formula & case & method & remark & thermochemical threshold energy at 0 K [eV] \\
\hline
gas-phase dissociative ionization e⁻ + ZnMe(OiPr) → ZnMe + OiPr⁺ (rearranged) + 2 e⁻ & - & r²SCAN-D4//ωB97X-D3(BJ) & not checked against measurements & 9.33 \\
the gas-phase dissociative ionization e⁻ + InMe2(NEtMe) → InMe2⁺ + NEtMe + 2 e⁻ & - & B2GP-PLYP-D3(BJ)//ωB97X-D3(BJ) & not checked against measurements & 8.50 \\
gas-phase dissociative electron attachment e⁻ + BF3(SMe2) → BF2(SMe2)⁻ (as loosely held pieces) + F & - & ωB97M-V//ωB97X-D3(BJ) & not checked against measurements & 6.21 \\
gas-phase dissociative electron attachment e⁻ + BMe2Br → BMe2⁻ + Br & - & r²SCAN-D4//ωB97X-D3(BJ) & not checked against measurements & 4.62 \\
gas-phase dissociative ionization e⁻ + Hf(SiH3)(OMe)3 → Hf(OMe)3 + SiH3⁺ + 2 e⁻ & - & B2GP-PLYP-D3(BJ)//ωB97X-D3(BJ) & not checked against measurements & 10.97 \\
gas-phase DEA channel In(SiH3)2 + e⁻ → In(SiH3) + SiH3⁻ & - & B2GP-PLYP-D3(BJ)//ωB97X-D3(BJ) & not checked against measurements & -0.01 \\
gas-phase EI fragmentation pathway PH2(SiH3) + e⁻ → PH(SiH3) + H⁺ + 2e⁻ & - & PBE0-D3(BJ)//ωB97X-D3(BJ) & not checked against measurements & 16.97 \\
gas-phase DEA channel Mo(CO)2(NH3) + e⁻ → Mo(CO)2⁻ + NH3 & - & r²SCAN-D4//ωB97X-D3(BJ) & not checked against measurements; a ground state's spin is unsure & -0.18 \\
the gas-phase dissociative ionization e⁻ + CF2=CH → CF2C + H⁺ + 2 e⁻ & parent molecule: 2,2-difluorovinyl radical & CCSD(T)//ωB97X-D3(BJ) & not checked against measurements & 17.89 \\
formation of Cl⁻ and neutral NiCl(py) by DEA to NiCl2(py) in the gas phase & py: pyridine & B2GP-PLYP-D3(BJ)//ωB97X-D3(BJ) & not checked against measurements & -0.67 \\
electron-impact fragmentation of MoCl4(NH2) gas into the cation MoCl3(NH2)⁺ and the atomic anion Cl⁻ & - & CCSD(T)//ωB97X-D3(BJ) & not checked against measurements; some of this molecule's thresholds have a large triples correction & 6.96 \\
gas-phase dissociative electron attachment e⁻ + InMeBr → InMe⁻ + Br & - & PBE0-D3(BJ)//ωB97X-D3(BJ) & not checked against measurements & 2.14 \\